Calculated properties

LaBiAl2O6 (space group Cmc21)
functional: DFT-r2SCAN
interband spacing to the next-higher band at the electron band edge: 0.00 eV
minimum splitting between the top two valence bands near the VBM: 0.10 eV
lowest hole effective mass in any crystal direction: 1.40 m_0
highest hole effective mass in any crystal direction: 3.96 m_0
magnitude of the exchange splitting of the valence band edge: 0.00 eV
splitting between the top two valence bands at the VBM: 0.33 eV

BeSiN2 (space group P2_12_12_1, #19)
functional: DFT-r2SCAN
interband spacing to the next-higher band at the electron band edge: 0.56 eV
minimum splitting between the top two valence bands near the VBM: 0.06 eV
lowest hole effective mass in any crystal direction: 1.86 m_0
highest hole effective mass in any crystal direction: 2.64 m_0
magnitude of the exchange splitting of the valence band edge: 0.00 eV
splitting between the top two valence bands at the VBM: 0.43 eV

ZnBe4S5 (space group P2_1, #4)
functional: DFT-r2SCAN
interband spacing to the next-higher band at the electron band edge: 0.12 eV
minimum splitting between the top two valence bands near the VBM: 0.00 eV
lowest hole effective mass in any crystal direction: 0.97 m_0
highest hole effective mass in any crystal direction: 1.41 m_0
magnitude of the exchange splitting of the valence band edge: 0.00 eV
splitting between the top two valence bands at the VBM: 0.00 eV

CaSnF6 (space group P-31c, #163)
functional: r2SCAN+rVV10
interband spacing to the next-higher band at the electron band edge: 1.06 eV
minimum splitting between the top two valence bands near the VBM: 0.00 eV
lowest hole effective mass in any crystal direction: 17.26 m_0
highest hole effective mass in any crystal direction: 43.27 m_0
magnitude of the exchange splitting of the valence band edge: 0.00 eV
splitting between the top two valence bands at the VBM: 0.00 eV

PbSn3(SO4)4F8 (space group P1, #1)
functional: r2SCAN+rVV10
interband spacing to the next-higher band at the electron band edge: 1.68 eV
minimum splitting between the top two valence bands near the VBM: 0.02 eV
lowest hole effective mass in any crystal direction: 6.11 m_0
highest hole effective mass in any crystal direction: 23.69 m_0
magnitude of the exchange splitting of the valence band edge: 0.00 eV
splitting between the top two valence bands at the VBM: 0.11 eV

Cm3TaO7 (space group Cmcm)
functional: r2SCAN+rVV10
interband spacing to the next-higher band at the electron band edge: 0.28 eV
minimum splitting between the top two valence bands near the VBM: 0.00 eV
lowest hole effective mass in any crystal direction: 18.15 m_0
highest hole effective mass in any crystal direction: 39.62 m_0
magnitude of the exchange splitting of the valence band edge: 0.00 eV
splitting between the top two valence bands at the VBM: 0.13 eV

clinoenstatite-type MgGeO3
functional: r2SCAN+rVV10
interband spacing to the next-higher band at the electron band edge: 2.23 eV
minimum splitting between the top two valence bands near the VBM: 0.44 eV
lowest hole effective mass in any crystal direction: 0.91 m_0
highest hole effective mass in any crystal direction: 7.49 m_0
magnitude of the exchange splitting of the valence band edge: 0.00 eV
splitting between the top two valence bands at the VBM: 0.60 eV

Sn(SO4)F2 (space group P21/c)
functional: r2SCAN+rVV10
interband spacing to the next-higher band at the electron band edge: 0.65 eV
minimum splitting between the top two valence bands near the VBM: 0.00 eV
lowest hole effective mass in any crystal direction: 2.55 m_0
highest hole effective mass in any crystal direction: 12.73 m_0
magnitude of the exchange splitting of the valence band edge: 0.00 eV
splitting between the top two valence bands at the VBM: 0.14 eV

InGa2AlO6 (space group Pna21)
functional: r2SCAN+rVV10
interband spacing to the next-higher band at the electron band edge: 2.74 eV
minimum splitting between the top two valence bands near the VBM: 0.00 eV
lowest hole effective mass in any crystal direction: 11.64 m_0
highest hole effective mass in any crystal direction: 15.66 m_0
magnitude of the exchange splitting of the valence band edge: 0.00 eV
splitting between the top two valence bands at the VBM: 0.00 eV

Sn3(SO4)2(SeO4)4 (space group P-3)
functional: r2SCAN+rVV10
interband spacing to the next-higher band at the electron band edge: 0.31 eV
minimum splitting between the top two valence bands near the VBM: 0.00 eV
lowest hole effective mass in any crystal direction: 36.58 m_0
highest hole effective mass in any crystal direction: 40.71 m_0
magnitude of the exchange splitting of the valence band edge: 0.00 eV
splitting between the top two valence bands at the VBM: 0.08 eV

InGeAsO6 (space group P-31c)
functional: r2SCAN+rVV10
interband spacing to the next-higher band at the electron band edge: 2.67 eV
minimum splitting between the top two valence bands near the VBM: 0.00 eV
lowest hole effective mass in any crystal direction: 2.29 m_0
highest hole effective mass in any crystal direction: 11.38 m_0
magnitude of the exchange splitting of the valence band edge: 0.00 eV
splitting between the top two valence bands at the VBM: 0.23 eV

InSnAsO6 (space group P-31c, #163)
functional: r2SCAN+rVV10
interband spacing to the next-higher band at the electron band edge: 2.87 eV
minimum splitting between the top two valence bands near the VBM: 0.00 eV
lowest hole effective mass in any crystal direction: 2.87 m_0
highest hole effective mass in any crystal direction: 11.15 m_0
magnitude of the exchange splitting of the valence band edge: 0.00 eV
splitting between the top two valence bands at the VBM: 0.30 eV